DFT results

With DFT (PBEsol), we obtain for LuZn3InO6 (R3m) a ΔH_f of -1.9 eV atom⁻¹.

Calculations on Sr2LaTaO6 (R-3) with DFT (PBEsol) yield a ΔH_f of -3.2 eV atom⁻¹.

Calculations on Ag2ZnGeTe4 (I-4) with DFT (PBEsol) yield a ΔH_f of -0.1 eV atom⁻¹.

Calculations on SrCaAg2P2 (P-3m1) with DFT (PBEsol) yield a ΔH_f of -0.8 eV atom⁻¹.

With OFR2, we obtain for NiCuAl2 (P3m1) a ΔH_f of -0.1 eV atom⁻¹.

Calculations on ScIn2GaN4 (C2/m) with DFT (PBEsol) yield a ΔH_f of -0.4 eV atom⁻¹.

Calculations on ZrTeHBr (R3m) with r2SCAN+D3(BJ)-ATM+SOC yield a ΔH_f of -1.2 eV atom⁻¹.

Calculations on Zr2TeSe (Imma) with r2SCAN+D3(BJ)-ATM yield a ΔH_f of -1.2 eV atom⁻¹.

Calculations on Sn5SSe2Te2 (R3m) with r2SCAN meta-GGA yield a ΔH_f of -0.3 eV atom⁻¹.

Calculations on In3AlSbP3 (Pmm2) with r2SCAN meta-GGA yield a ΔH_f of -0.4 eV atom⁻¹.

Calculations on Pb3Si4Ge7 (R3m) with MS1 (remark: doubtful: it includes the strain energy of another functional's geometry) yield a ΔH_f of 0.2 eV atom⁻¹.

Calculations on AlZr3Ti2 (P4/mmm) with r2SCAN meta-GGA yield a ΔH_f of -0.1 eV atom⁻¹.

Calculations on Co2ZnGe2 (P-3m1) with PET-OMat-S (machine-learned potential) yield a ΔH_f of -0.2 eV atom⁻¹.

With PET-OMAD-S+D3(BJ) (machine-learned potential), we obtain for Bi3SbSe2Te4 (Pm) a ΔH_f of -0.3 eV atom⁻¹.

Calculations on CsGaSe2 (C2/c) with DFT (PBEsol) yield a ΔH_f of -1.0 eV atom⁻¹.

Calculations on Ir2Si (Fm-3m) with DFT (PBEsol) yield a ΔH_f of -0.5 eV atom⁻¹.

Calculations on cesium dibromoiodate(I) (P6_3/mmc) with SevenNet-l3i5 (machine-learned potential) yield a ΔH_f of -1.1 eV atom⁻¹.

With SCAN, we obtain for MgPd2Ga (P4/mmm) a ΔH_f of -0.7 eV atom⁻¹.

With HSE06 hybrid DFT, we obtain for ScYSe3 (P2_1/m) a ΔH_f of -2.0 eV atom⁻¹.

Calculations on Rb2ICl (Amm2) with PET-OMAD-S (machine-learned potential) yield a ΔH_f of -1.7 eV atom⁻¹.

With DFT (PBEsol), we obtain for Hf2ZrNi (P4/mmm) a ΔH_f of -0.2 eV atom⁻¹.

Calculations on Mg2Cd3SSe4 (R3m) with r2SCAN meta-GGA yield a ΔH_f of -1.1 eV atom⁻¹.

With r2SCAN+rVV10, we obtain for Cu2ZnSnS2Se2 (Fmm2) (remark: doubtful: it includes the strain energy of another functional's geometry) a ΔH_f of -0.5 eV atom⁻¹.

With r2SCAN meta-GGA, we obtain for Ta2NbWC2 (P3m1) a ΔH_f of -0.5 eV atom⁻¹.